Calculated properties

| crystal | system | theory | transition level above the valence band top at a hydrostatic volume change of -1.5% (0/-1) [eV] | transition level above the valence band top at a hydrostatic volume change of +1.5% (0/-1) [eV] | transition level above the valence band top at -2% biaxial strain in the (001) plane in the most favourable orientation (0/-1) [eV] | transition level above the valence band top at +2% biaxial strain in the (001) plane in the most favourable orientation (0/-1) [eV] | transition level above the valence band top at -1% strain under uniaxial stress along [110] in the most favourable orientation (0/-1) [eV] | transition level above the valence band top at +1% strain under uniaxial stress along [110] in the most favourable orientation (0/-1) [eV] |
|---|---|---|---|---|---|---|---|---|
| Si | Au_Si–Cr_i center, in its lowest form at each charge | hybrid DFT (HSE06) | 1.030 | 1.022 | 0.877 | 0.760 | 0.935 | 0.996 |